We ran PBEsol on ordered Mg₀.₂₅Cd₀.₅Hg₀.₂₅Te (Cm) (-2.4% uniaxial strain along [001]) and found that its m_e* is 0.07 m₀. We ran PBE+D3(BJ) on W2S3Te (Imm2) (-1.2% biaxial strain in the (010) plane) (remark: doubtful) and found that its m_e* is 0.57 m₀. When Hf₃SiO₈ (Fmm2) (on the lattice of Hf3TiO8) is calculated with PBE (remark: doubtful), the m_e* is 1.39 m₀. We ran PBE on BaSrF4 (P4/mmm) and found that its m_e* is 0.54 m₀. We ran PBE on β-germanium nitride and found that its m_e* is 0.21 m₀. When ordered ZrS₁.₅Se₀.₅ (P3m1) is calculated with PBE+D3(BJ), the m_e* is 0.65 m₀. When HfGeTi₂O₈ (Pmm2) (+2.25% shear strain between [010] and [001]) is calculated with GLLB-SC, the m_e* is 0.62 m₀. When ordered ZnGa₀.₅Al₁.₅O₄ (Cm) (+3% uniaxial strain along [010]) is calculated with PBEsol, the m_e* is 0.29 m₀. When the strontium lead tin oxide SrPbSn₂O₆ (I4̄2m) is calculated with SCAN, the m_e* is 0.41 m₀. When AlB7N8 (Cm) is calculated with vdW-DF-C09, the m_e* is 1.55 m₀. We ran PBEsol on ZrSiN₂O (Cc) (on the lattice of GeSiN2O) and found that its m_e* is 1.64 m₀. We ran GFN1-xTB (tight binding) on a 2D sheet of ordered WS₀.₅Se₁.₅ (+1.6% uniaxial strain in its plane, at right angles to a shortest lattice vector) and found that its m_e* is 0.44 m₀. When 2H-WSSe (-1% biaxial strain in the (0001) plane) is calculated with r²SCAN, the m_e* is 0.45 m₀. We ran mBJ on TiGeSiO₆ (P2) (-3.6% uniaxial strain along [001], other dimensions held) (remark: doubtful) and found that its m_e* is 6.47 m₀. We ran r²SCAN on the tantalum vanadium oxide TaVO₅ (P2₁/m) (at 3 GPa) (remark: doubtful) and found that its m_e* is 3.52 m₀. We ran rVV10 on ZnGe2HfO5 (P3m1) (remark: doubtful: the gap is so narrow that the bands may be inverted) and found that its m_e* is 0.60 m₀.